{"compound": "K2PdTe2", "space_group": "C2/m", "method": "HSEsol", "computed widest gap near the Fermi level [eV]": 0.934, "computed gap between filled and empty levels [eV]": 0.934}
{"compound": "chalcopyrite CuAlSe2", "space_group": "I-42d", "system": "As substituting for Se, 1 in 16", "experiment": "undoped CuAlSe2 (chalcopyrite, I-42d): band gap = 2.7 eV (298 K)", "method": "HSE06", "computed widest gap near the Fermi level [eV]": 2.010, "computed gap between filled and empty levels [eV]": 0.000}
{"compound": "HfBa2Te4", "space_group": "P2_1/m, monoclinic", "system": "neutral barium vacancy (site 1 of 2), periodic cell with 28 atoms", "method": "PBEsol", "computed widest gap near the Fermi level [eV]": 1.367, "computed gap between filled and empty levels [eV]": 0.000}
{"compound": "LiNbO3-type ZnGeO3", "system": "tin substituting for germanium, 1 out of 8", "method": "HSE06", "computed widest gap near the Fermi level [eV]": 3.547, "computed gap between filled and empty levels [eV]": 3.547}
{"compound": "FrIBrCl", "space_group": "R3m", "method": "HSE06", "computed widest gap near the Fermi level [eV]": 3.223, "computed gap between filled and empty levels [eV]": 3.223}
{"compound": "2H-CuAlO2", "space_group": "P63/mmc", "method": "DD-PBE0", "computed widest gap near the Fermi level [eV]": 3.606, "computed gap between filled and empty levels [eV]": 3.606}
{"compound": "Zn4S2SeTe", "space_group": "I-4, tetragonal", "system": "neutral antisite sulfur on the selenium sublattice, periodic cell with 32 atoms", "method": "HSE06", "computed widest gap near the Fermi level [eV]": 2.563, "computed gap between filled and empty levels [eV]": 2.563}
{"compound": "CrCaNaH6", "space_group": "F-43m, cubic", "system": "nickel substituting for chromium, 1 out of 4", "method": "PBEsol", "remark": "doubtful: the moment doesn't fit the electron count, so bands are partly filled on this k-mesh", "computed widest gap near the Fermi level [eV]": 1.488, "computed gap between filled and empty levels [eV]": 0.000}
{"compound": "wurtzite GaAs", "space_group": "P63mc", "experiment": "GaAs (cubic, F-43m): band gap = 1.42 eV (direct)", "method": "HSE12", "computed widest gap near the Fermi level [eV]": 1.775, "computed gap between filled and empty levels [eV]": 1.775}
{"compound": "Pb8S5SeTe2", "space_group": "P2/m, monoclinic", "method": "HSE06", "computed widest gap near the Fermi level [eV]": 0.638, "computed gap between filled and empty levels [eV]": 0.638}
{"compound": "Cd3Zn4Te7", "space_group": "R3m", "method": "PBEsol", "computed widest gap near the Fermi level [eV]": 0.747, "computed gap between filled and empty levels [eV]": 0.747}
{"compound": "ZnTl2MgF6", "space_group": "P4/mmm, tetragonal", "method": "PBEsol", "computed widest gap near the Fermi level [eV]": 3.691, "computed gap between filled and empty levels [eV]": 3.691}
{"compound": "Pb7Se5Te2", "space_group": "C2/m, monoclinic", "system": "indium substituting for lead (site 1 of 4), 1 out of 21", "method": "HSE06", "computed widest gap near the Fermi level [eV]": 0.604, "computed gap between filled and empty levels [eV]": 0.000}
{"compound": "Al2Ca2O5", "space_group": "Ima2, orthorhombic", "system": "palladium substituting for calcium, 1 out of 8", "method": "HSE06", "computed widest gap near the Fermi level [eV]": 2.745, "computed gap between filled and empty levels [eV]": 2.745, "net spin moment of the cell [μB]": 2, "largest spin moment on one atom [μB]": 1.366}
{"compound": "low-pressure Mg3BN3", "system": "ruthenium substituting for magnesium (4-fold site), 1 out of 18", "method": "HSE06", "remark": "doubtful", "computed widest gap near the Fermi level [eV]": 1.795}
{"compound": "SiP", "system": "neutral antisite phosphorus on the silicon sublattice in a sheet, periodic cell with 64 atoms", "method": "HSE06", "computed widest gap near the Fermi level [eV]": 1.968, "computed gap between filled and empty levels [eV]": 0.000}